crystal	symmetry	case	functional	remark	result
Hf2C(11-20) surface	No. 166	6.5 Å thick film	r2SCAN	-	surface energy 2.93 J/m2
KYSiS4	No. 4	bismuth-for-silicon substitution, 1 out of 4	PBEsol	-	calculated widest gap near the Fermi level 1.608 eV; calculated gap between filled and empty levels 0.220 eV
FePd2Ni5	I4/mmm	(100) surface, 9.1 Å film	PBEsol	-	work function 4.99 eV
Sn2GeSi	No. 187	neutral lithium interstitial, calculated in a cell of 32 atoms	PBEsol	-	density of states within about 0.4 eV of the Fermi level 0.200 states/eV per atom
ScTi2Al4	No. 139	-	PBEsol	-	density of states within about 0.4 eV of the Fermi level 0.902 states/eV per atom
Ti3Al	P63/mmc	(10-11) surface, 6.7 Å film	r2SCAN+D3(BJ)-ATM	-	work function 3.98 eV
CuNiV2O7	No. 9	-	r2SCAN	doubtful	electron effective mass 4.48 m_e
Ga6P5Sb	No. 8	lead-for-gallium substitution (site 1 of 4), 1 out of 18	r2SCAN+rVV10	-	substitution energy 1.74 eV